Q: What does DFT (PBE) give for zirconium nitride (space group P63/mmc, No. 194) (+2.25% biaxial strain in the (10-10) plane) (remark: without LO-TO splitting)?
A: The ω_max(Γ) is 572 cm^-1.

Task: estimate the DFT (r2SCAN) result for ZrTiSi4 (space group F222) (-1.6% biaxial strain in the (010) plane).
Answer: distance from Si to its farthest first-shell neighbor 3.303 Å and relative change in the (010) interplanar spacing 0.406 %

Task: estimate the DFT (PBE) result for MgZn5O6 (space group R3).
Answer: volume 12 A^3/atom

Q: What does SevenNet-l3i5 (machine-learned potential) give for ordered AgTa0.5Nb0.5O3 (space group R3, No. 146) (at 6 GPa)?
A: The volume is 12 A^3/atom.

Q: What does DFT (PBEsol) give for Th2PO2I (space group P4mm, No. 99)?
A: The incompressibility is 49 GPa.

Task: estimate the SevenNet-0 (machine-learned potential) result for Li6ZnCl8 (space group Fm-3m, No. 225).
Answer: volume 18 A^3/atom

Task: estimate the GLLB-SC result for SnZrS4 (space group P3m1).
Answer: m_h* (harmonic average over directions) 1.009 m₀

Task: estimate the DFT (PBEsol) result for Sr2TiRuO6 (space group I4/m, No. 87) (-3% biaxial strain in the (110) plane, other dimensions held).
Answer: calculated band gap 0.0 eV

Task: estimate the SevenNet-0 (machine-learned potential) result for GeSi9 (space group R3m).
Answer: elastic stiffness constant C44 42.55 GPa, Poisson's ratio from the Hill-averaged bulk and shear moduli 0.284, empirical Vickers hardness estimate 6.906 GPa, polycrystalline longitudinal sound velocity 7.624 km/s, isotropic aggregate V_S 4.184 km/s and Debye temperature from elastic constants 505.9 K

Task: estimate the DFT-LDA result for Pb3Hf2SnO9 (space group Pm, No. 6) (remark: doubtful: it includes the strain energy of another functional's geometry).
Answer: formation enthalpy -2.5 eV/atom

Task: estimate the PET-OMat-S (machine-learned potential) result for PbSi5 (space group C2/m, No. 12) (+1% biaxial strain in the (010) plane).
Answer: energy relative to the unstrained structure 1.955 meV atom⁻¹ and average in-plane normal stress (+ tensile, − compressive) 1.335 GPa

Q: What does r²SCAN+rVV10 give for SnGeO2 (space group P4/nmm)?
A: The unit-cell parameter a is 3.681 Å, the c lattice constant is 9.067 Å, the density ρ is 6.036 g/cc, the mean nearest-neighbour distance is 2.139 Å, the shortest bond length from Sn to its first coordination sphere is 2.193 Å and the distance from Sn to its farthest first-shell neighbor is 2.193 Å.